Simulation summary

[LAK on r2SCAN geometries] In-Ga-O in the amorphous phase (In:Ga at. ratio 2:1), In atom (bonded to 7 O; 3.79 Å from the defect) at an O vacancy holding two H (charge 0; as two H on metals; the missing O was bonded to 2 In and 2 Ga; nearest metals In at 1.9 Å, Ga at 2.1 Å, In at 2.1 Å, Ga at 2.9 Å and Ga at 3.4 Å) (remark: such values missed their lab check, which had only other elements; a learned potential made the glass; includes a lasting rearrangement of the glass): ¹¹⁵In NQCC (C_Q) = -204 MHz
[HSE06 on r2SCAN geometries] In-Zn-O in the amorphous phase (In:Zn at. ratio 5:1), In atom (bonded to 6 O; 3.68 Å from the defect) at an O vacancy holding one H (charge +1; as H on metal; the missing O was bonded to 1 In and 2 Zn; nearest metals Zn at 1.8 Å, Zn at 1.9 Å, In at 2.0 Å, In at 3.2 Å and In at 3.7 Å) (remark: such values missed their lab check, which had only other elements; a learned potential made the glass): ¹¹⁵In NQCC (C_Q) = -243 MHz
[LAK on r2SCAN geometries] In-Zn-O in the amorphous phase (In:Zn at. ratio 2:1), In atom (bonded to 6 O; 3.45 Å from the defect) at an O vacancy holding two H (charge 0; as two H on metals; the missing O was bonded to 1 In and 2 Zn; nearest metals Zn at 2.0 Å, In at 2.1 Å, Zn at 2.3 Å, In at 3.4 Å and In at 3.4 Å) (remark: such values missed their lab check, which had only other elements; a learned potential made the glass): ¹¹⁵In NQCC (C_Q) = -195 MHz
[LAK on r2SCAN geometries] a-InGaZnO (In:Ga:Zn = 5:1:6), In atom (bonded to 6 O; to 7 O without the defect; 3.96 Å from the defect) at an O vacancy with one H 2.7 Å away (charge -1; as H on metal; the missing O was bonded to 1 In and 3 Zn; the metals nearest to the vacant site are Zn at 1.6 Å, Zn at 1.8 Å, In at 2.0 Å, Zn at 2.2 Å and Zn at 3.1 Å) (remark: such values missed their lab check, which had only other elements; a learned potential made the glass; it may ionize in a larger cell; metals trap two of the electrons, and in HSE06 such forms are almost never as stable as charge +1): ¹¹⁵In NQCC (C_Q) = 210 MHz
[HSE06 on r2SCAN geometries] amorphous In-Ga oxide (In:Ga = 3:1), In atom (bonded to 6 O; 3.95 Å from the defect) at an O vacancy holding one H (charge +1; as H on metal; the missing O was bonded to 3 In and 1 Ga; nearest metals In at 2.0 Å, In at 2.4 Å, Ga at 2.5 Å, In at 2.6 Å and In at 2.8 Å) (remark: such values missed their lab check, which had only other elements; a learned potential made the glass; includes a lasting rearrangement of the glass; the sign means little, as η is near 1): ¹¹⁵In NQCC (C_Q) = 194 MHz
[LAK on r2SCAN geometries] In2O3 (amorphous), In atom (bonded to 4 O and 1 H; to 5 O without the defect; 2.37 Å from the defect) at an O vacancy holding one H (charge +1; as H on metal; the missing O was bonded to 4 In; nearest metals In at 2.0 Å, In at 2.3 Å, In at 2.4 Å, In at 2.8 Å and In at 4.0 Å) (remark: such values missed their lab check, which had only other elements; a learned potential made the glass): ¹¹⁵In NQCC (C_Q) = -234 MHz
[LAK on r2SCAN geometries] a-InGaZnO (In:Ga:Zn = 4:1:1), In atom (bonded to 5 O; to 6 O without the defect; 2.37 Å from the defect) at an O vacancy (charge +2; the missing O was bonded to 3 In; nearest metals In at 2.3 Å, In at 2.4 Å, In at 2.8 Å, In at 3.6 Å and In at 3.6 Å) (remark: such values missed their lab check, which had only other elements; a learned potential made the glass; includes a lasting rearrangement of the glass; the sign means little, as η is near 1): ¹¹⁵In NQCC (C_Q) = 185 MHz
[r2SCAN] a-InGaZnO (In:Ga:Zn = 3:1:1), In atom (bonded to 5 O; 2.62 Å from the defect) at interstitial H (charge +1; as a hydroxyl; nearest metals Zn at 2.4 Å, In at 2.6 Å, In at 2.7 Å, In at 2.8 Å and In at 3.4 Å) (remark: such values missed their lab check, which had only other elements; a learned potential made the glass): ¹¹⁵In NQCC (C_Q) = -272 MHz, electric field gradient asymmetry parameter = 0.35
[r2SCAN] amorphous In-Zn oxide (In:Zn = 1:1), In atom (bonded to 5 O at 2.08 to 2.27 Å), defect-free, quenched sample 6 (remark: such values missed their lab check, which had only other elements; a learned potential made the glass): ¹¹⁵In NQCC (C_Q) = -160 MHz, electric field gradient asymmetry parameter = 0.81